Calculated properties

When anatase TiO2 (I41/amd) with Zr on 6.25% of the Ti sites (1.8×10²¹ cm⁻³) (periodic array of neutral dopants, at the undoped r2SCAN lattice, no spin-orbit coupling) is calculated with LAK on r²SCAN geometries (remark: not checked against measurements), the band velocity relative to the undoped band's (corrected for the array's band folding, conduction band, at the level that one electron per dopant would reach) is 1.02, the spectral weight kept by the unfolded band (conduction band, at the level that one electron per dopant would reach) is 93 %, the share of the band on Zr (conduction band, at the level that one electron per dopant would reach) is 0.6 % and the share of the band on the replaced atom before doping (conduction band, at the level that one electron per dopant would reach) is 6.0 %.
We ran r²SCAN molecular dynamics on the recoil ejection of Hf from the surface of hydroxylated monoclinic HfO2(-111) (2.3 terminal and 2.3 bridging OH per nm²) with OH replaced by Br at 0.8 per nm² (kick along the outward normal to the Hf atom, which has 6 Hf-O and 1 Hf-Br bonds to the surface and lies 2.12 Å below the highest atom, 1.31 nm² cell at 0 K, one trajectory after a recoil of 22.12 eV) and found that its angle of its flight from the normal (as the HfBrO(OH) comes clear) is 41 degrees, its kinetic energy of its lateral motion (as the HfBrO(OH) comes clear) is 1.02 eV, its kinetic energy of its rotation and vibration (as the HfBrO(OH) comes clear) is 2.97 eV, its kinetic energy of the slab (as the HfBrO(OH) comes clear) is 3.26 eV and its largest displacement in the slab (as the HfBrO(OH) comes clear) is 0.94 Å.
We ran LDA on r²SCAN+rVV10 geometries on (0001)-oriented wurtzite Al0.67Sc0.33N between short-circuited titanium-terminated TiN(111) electrodes (8 cation planes thick, ordered alloy with zigzag chains of the rarer cation, rock-salt TiN strained to fit the film, abrupt single-domain model, with Ta in place of the metal of the electrode's first plane at its top interface, polarized away from the top interface) (remark: not checked against measurements; the electrode is strained by up to 5.6%; an electrode reconstructed) and found that its out-of-plane electric field in the film (negative if it opposes the polarization) is 5.2 MV/cm.
When a freestanding (11-20) thin film (t = 0.68 nm) of Ru (ruthenium metal) (P6_3/mmc) (5 atomic layers, with 5 F atoms/nm² adsorbed in an ordered layer on the top face, 300 K, current along [0001]) is calculated with PBEsol on rescaled r²SCAN geometries (remark: not checked against measurements; functionals differ widely on its moments), the ballistic conductance per width is 9.51 G₀/nm, the ballistic conductance per cross-sectional area is 1.09 ×10¹⁵ S/m², the ratio to the bulk's ballistic conductance per area is 0.646, the ratio to the bulk's conductivity (at the same constant relaxation time) is 0.236 and the ratio to the clean film's ballistic conductance (along the same crystal direction) is 0.766.
When the gas-phase dissociative ionization e⁻ + SbCl3(PMe3) → SbCl2(PMe3)⁺ + Cl + 2 e⁻ is calculated with ωB97M-V//ωB97X-D3(BJ) (remark: not checked against measurements), the thermochemical threshold energy at 0 K is 9.13 eV.
When an O atom (bonded to 2 Al at 1.77 to 1.82 Å and 1 In at 2.32 Å; bonded to the added In; 1.8 Å into the amorphous Al2O3 from the interface) at In on Al's site (charge 0; 2.1 Å into the amorphous Al2O3 from the interface) in a stack of amorphous Al2O3/amorphous InGaZn4O7 heterostructure is calculated with PBEsol ΔSCF on HSE06 geometries (remark: atoms' shifts narrowly missed their lab check; one small model of the interface), the core-level O 1s binding-energy shift (relative to the same atom without the defect) is 0.37 eV, the initial-state part of the O 1s shift (relative to the same atom without the defect) is 0.50 eV and the final-state (screening) part of the O 1s shift (relative to the same atom without the defect) is -0.13 eV.
When the gas-phase dissociative ionization e⁻ + BMe3(thf) → BMe3 + THF⁺ + 2 e⁻ (thf: tetrahydrofuran) is calculated with ωB97M-V//ωB97X-D3(BJ) (remark: not checked against measurements), the thermochemical threshold energy at 0 K is 9.52 eV.
We ran binary-encounter-Bethe (BEB) theory on G0W0 levels//ωB97X-D3(BJ) on gaseous Pt(allyl)2 (name: bis(allyl)platinum) (remark: not checked against measurements) and found that its peak total electron-impact ionization cross section is 24.7 Å² and its electron energy at the peak of the ionization cross section is 70 eV.
We ran PBEsol on the band of the Hf-O stretch of OH bonded to Hf (mixed with the bend of OH bonded to Hf; the lower in wavenumber of 2 such; 2 modes per cell) at the reacting site before the step Hf-O-H* + HfCl4 → Hf-O-HfCl3* + HCl (earlier: HfCl4 binds at O-H and loses Cl as HCl, then H2O replaces the grafted group's Cl with OH, releasing HCl (three times)) on Q³ α-cristobalite SiO2(101) surface (4.9 SiOH nm⁻²) (1.6 nm² cell) (remark: not checked against measurements) and found that its infrared intensity (per cell, field normal to the surface) is 2.2 km/mol.
We ran HSE06 on W_Hf–V_O in ordered Hf0.5Zr0.5O2 (Pc) (polar orthorhombic phase, Hf and Zr in alternate (001) planes, charge -1, spin 1/2, on the O site with 1 Hf and 2 Zr at a mean 2.11 Å, about C1 symmetry, nucleus: Zr with 7 O at 2.03 to 2.32 Å, 3.44 Å from the atom with the most spin) (remark: hardly checked against measurements for such a metal; this charge is never the stable one; the ground state is unsure; the isotropic part is numerically unsure by about 3 MHz; the isotropic part lacks core polarization) and found that its principal ⁹¹Zr hyperfine value (smallest in size) is -6.48 MHz, its principal ⁹¹Zr hyperfine value (middle in size) is -7.41 MHz and its principal ⁹¹Zr hyperfine value (largest in size) is -7.76 MHz.
When Mg_Cu–Na_Cu in cuprite (copper(I) oxide) (in its lowest form at each charge) is calculated with DD-r²SCAN (remark: not checked against measurements), the relaxation volume (charge +1, Fermi level at the valence band top) is -13.3 Å³, the relaxation volume (charge +1, Fermi level at the conduction band bottom) is -10.0 Å³, the slope of the formation energy with tensile biaxial strain in the (001) plane (charge +1, Fermi level at the valence band top, minimum over orientations) is -6 meV/%, the slope of the formation energy with tensile biaxial strain in the (001) plane (charge +1, Fermi level at the valence band top, maximum over orientations) is 91 meV/%, the slope of the formation energy with tensile strain under uniaxial stress along [110] (charge +1, Fermi level at the valence band top, minimum over orientations) is -8 meV/% and the slope of the formation energy with tensile strain under uniaxial stress along [110] (charge +1, Fermi level at the valence band top, maximum over orientations) is 41 meV/%.
We ran HSE06 on Bi_Y in cubic yttria (Ia-3) (on the Y site with 6 O neighbours at a mean 2.28 Å, net spin 0 μB at charge -2 and 1 μB at charge -3, in a metastable form at charge -3) (remark: one charge is never the lowest (negative U); one charge would lose its carrier to a band) and found that its mass-weighted displacement ΔQ between the charge states (-2/-3) is 4.90 amu^½ Å and its largest displacement of an atom between the charge states (-2/-3) is 0.40 Å.
When HN(CH3)2 adsorbed on Sc/Si-terminated ScSi(010) (axes c < a < b) is calculated with rev-vdW-DF2, the zero-point energy change on adsorption is 0.05 eV, the net Bader charge on the adsorbate is -0.09 e, the work function change on adsorption (one adsorbate per 1.16 nm²) is -0.45 eV and the highest harmonic wavenumber of the adsorbate is 3273 cm-1.
When Ga_Si–S_C in 4H-silicon carbide (4H polytype, charge 0, spin 1/2, on the hexagonal site of C and the hexagonal site of Si, about C1 symmetry) is calculated with PBEsol on HSE06 geometries (remark: may not be the lowest state of this charge; the cell is far too small for this state; sensitive to the k-mesh), the net spin on all the C atoms is 0.27 electrons, the net spin on all the Ga atoms is 0.00 electrons, the net spin on all the S atoms is 0.02 electrons and the net spin on all the Si atoms is 0.70 electrons.
We ran ωB97M-V//ωB97X-D3(BJ) on the gas-phase dissociation AsH(OiPr)2⁺ → As(OiPr)2 + H⁺ (remark: not checked against measurements) and found that its dissociation energy at 0 K is 7.75 eV.
When C_O–V_O in monoclinic gallium(III) oxide (on the O site with 4 Ga neighbours at a mean 2.01 Å and the O site with 3 Ga neighbours at a mean 1.87 Å, net spin 1 μB at charge +3 and 0 μB at charge +2) is calculated with DD-r²SCAN (remark: one charge is never the lowest (negative U); the pair isn't bound at some charges; the host also self-traps holes; such barriers missed their lab check, and real ones can be far lower), the Marcus capture barrier (hole capture at charge +2) is 0.07 eV.
When an extra C atom in amorphous Ta50N32O18 (in one cell, at the most stable site, with nearby atoms Ta 2.18, Ta 2.19, Ta 2.21, Ta 2.27, Ta 2.27, Ta 2.35 Å away, without zero-point energy) is calculated with RPBE on rescaled r²SCAN geometries (remark: not checked against measurements; a cell of the glass isn't fully settled; a most stable site has a host atom moved to another place, and a lower one may have been missed; a learned potential made the glass), the solution energy at the most stable site (per atom, from diamond) is -1.12 eV.
When an O atom (bonded to 3 Ga; to 4 Ga without the defect; 2.17 Å from the defect) at an O vacancy with one H 4.3 Å away (charge +1; as H on metal; the missing O was bonded to 3 Ga and 1 Zn; the metals nearest to the vacant site are Ga at 2.1 Å, Zn at 2.2 Å, Ga at 2.4 Å, Ga at 2.5 Å and Ga at 3.1 Å) in low-density a-InGaZnO4 model with ρ = 5.53 g·cm⁻³ is calculated with LAK on r²SCAN geometries (remark: such values missed their lab check; a learned potential made the glass; the structure isn't a minimum in HSE06), the quadrupole coupling C_Q of ¹⁷O is 5.78 MHz.
When Ti_Al in ordered AlSb0.125As0.875 (F-43m) (an ordered alloy, on the 16e site with 4 As neighbours at a mean 2.48 Å) is calculated with r²SCAN with HSE06 band edges (remark: this method missed its lab check on levels), the zero phonon line (electron capture at charge +1) is 0.96 eV, the relaxation energy (electron capture at charge +1) is 0.14 eV, the mean phonon energy (electron capture at charge +1) is 38 meV, the lower bound on the Huang Rhys factor (electron capture at charge +1) is 3.7, the classical barrier to nonradiative capture (electron capture at charge +1) is 1.20 eV and the emission width at 300 K (electron capture at charge +1) is 0.22 eV.
We ran PBEsol on a foreign Ge atom on the (111) crystal face of Cu (copper) (Fm-3m) (unreconstructed, with the B step (close-packed, with a triangular microfacet), on the vicinal (332) surface with terraces 11.7 Å wide, one Ge per 7.6 Å of step, with Ge in place of a step-edge Cu atom) and found that its height above the unrelaxed step edge is -0.02 Å, its offset from the unrelaxed step edge towards the lower terrace is -0.08 Å and its shortest Ge-Cu distance is 2.50 Å.
We ran r²SCAN + Landauer transport on the Σ5 (210)[001] symmetric tilt GB in CsCl-type NiAl with Mn on Ni sites (2.73 solute atoms per nm²) (remark: this method missed its lab check on pure metals' clean boundaries; what a magnetic solute adds depends strongly on the functional; may not be converged) and found that its specific resistance of one spin channel alone (spin up) is 1.68 fΩ m² and its specific resistance of one spin channel alone (spin down) is 3.07 fΩ m².
We ran HSE06 at r²SCAN's lattice on Si on In's site next to interstitial O in bixbyite In2O3 (Ia-3) (charge +2, C1 symmetry, local vibrational mode: the 2nd highest of 5, mainly a stretch of O-Si) (remark: its lab check passed, but had no case like this) and found that its harmonic wavenumber is 735 cm-1.
We ran r2SCAN on ZrO2:Ca (Pca2₁, 6.25% cation-site substitution, 3.12% of O sites vacant for charge balance) ((111) film at 0% biaxial strain, one quasi-random Zr30Ca2O62 cell, single domain, axis 1 the long one and 3 along the polarization as counted from fluorite) (remark: not checked against measurements; the polar phase is strongly distorted) and found that its piezoelectric constant e33 is 0.27 C/m², its piezoelectric constant e31 is 0.66 C/m², its piezoelectric constant e32 is -1.14 C/m², its piezoelectric constant e15 is 0.14 C/m² and its piezoelectric constant e24 is 0.86 C/m².
When O interstitial in amorphous In-Ga-Zn-O (In:Ga:Zn = 3:1:2) (at a site where it rests at charge 0 as a peroxide ion, with O bonded to Zn at 1.93 Å, In at 2.44 Å, and O bonded to In at 2.27 Å, In at 2.31 Å, In at 2.32 Å) is calculated with r2SCAN (remark: a learned potential made the glass; not checked against measurements, and a related check on crystals missed; a single hole may be bound too weakly; one site in one model; includes a lasting rearrangement of the glass; a lower form of another sort isn't counted; the holes would rather be in the valence band), the effective correlation energy U is -0.74 eV.
We ran r²SCAN with HSE06 band edges on interstitial C in InAl3As4 (P-43m) (an ordered alloy) (remark: a lower state may be missing) and found that its zero phonon line (electron capture at charge +1) is 1.24 eV, its relaxation energy (electron capture at charge +1) is 0.49 eV and its emission width at 300 K (electron capture at charge +1) is 0.39 eV.
When Si3H8* dissociation to SiH3SiHSiH3* + H* on the Ru/Si termination of CsCl-type RuSi(110), Si-precovered at 14.4 nm⁻² (0.97 nm² cell) is calculated with rev-vdW-DF2 (remark: this method missed its lab check on clean surfaces' barriers; the surface itself rearranges; the clean surface was searched harder than the layer; it binds differently on the clean surface), the energy of the transition state less that on the clean surface, both relative to the gas is 3.27 eV.
We ran RPBE//rev-vdW-DF2 on CH3O adsorbed on Ir(100) (1.19 nm² cell) and found that its mean formation energy per adsorbate (0.8 per nm², against CH4(g), H2O(g) and H2(g)) is 1.40 eV, its mean formation energy per adsorbate (2.5 per nm², against CH4(g), H2O(g) and H2(g)) is 1.43 eV, its mean formation energy per adsorbate (4.2 per nm², against CH4(g), H2O(g) and H2(g)) is 1.50 eV, its mean formation energy per adsorbate (5.0 per nm², against CH4(g), H2O(g) and H2(g)) is 1.53 eV, its mean formation energy per adsorbate (6.7 per nm², against CH4(g), H2O(g) and H2(g)) is 1.61 eV and its mean formation energy per adsorbate (7.6 per nm², against CH4(g), H2O(g) and H2(g)) is 1.77 eV.
We ran PBEsol on Dy-doped rutile TiO2 with 1 Dy replacing Ti and 1 interstitial H per 16 formula units (lowest arrangement found, stress-free, space group P1) (remark: not checked against measurements; the rutile cell can't hold a distortion that may lower it) and found that its lowest zone-center optical phonon (49-atom cell, no LO-TO splitting) is 36 cm-1 and its highest zone-center optical phonon (49-atom cell, no LO-TO splitting) is 3215 cm-1.
When an isolated Ni adatom on Au(111) under 1.5% biaxial tensile strain is calculated with transition-state theory on r²SCAN+rVV10 (remark: not checked against measurements; only a scale, as the barrier is under 3 kT), the rate per path of hopping in the easiest direction (250 °C) is 4.3e+11 s⁻¹ and the rate per path of hopping in the easiest direction (400 °C) is 6.9e+11 s⁻¹.
We ran TASK on r²SCAN geometries on iodine-doped In2O3 (Ia-3) containing 9.5×10²⁰ cm⁻³ of substitutional I_O (2.08% of that sublattice) (periodic array of neutral dopants, at the undoped r2SCAN lattice, no spin-orbit coupling) (remark: the same calculation in HSE06 missed its lab check) and found that its calculated change in the band gap (undoped host with as many electrons in jellium) is -0.053 eV, its rise of the absorption edge (undoped host with as many electrons in jellium) is 1.084 eV, its optical effective mass (undoped host with as many electrons in jellium) is 0.395 m_e and its unscreened plasma energy (undoped host with as many electrons in jellium) is 1.83 eV.
We ran PBE0-D3(BJ)/SMD//B3LYP-D4 with 12 explicit outer waters on the aqueous-phase deprotonation step [MoOF(OH)2(H2O)2] → [MoOF(OH)3(H2O)]⁻ + H⁺ (remark: the same calculation in ωB97M-V/SMD missed its lab check; the method's mean absolute error on like measurements is 2.2 log units) and found that its pKa at 25 °C is 5.7.
We ran rev-vdW-DF2 on the band of the O-H stretch of hydrogen-bonded OH bonded to two Al (one mode per cell) at the reacting site after the step O-H* + SiH3(NSi2H6) → O-SiH3* + disilazane on hydroxylated α-Al2O3(0001) surface with 15.3 bridging OH groups per nm² (1.4 nm² cell) (remark: not checked against measurements; the product may have lower forms) and found that its infrared intensity (per cell, field normal to the surface) is 50 km/mol.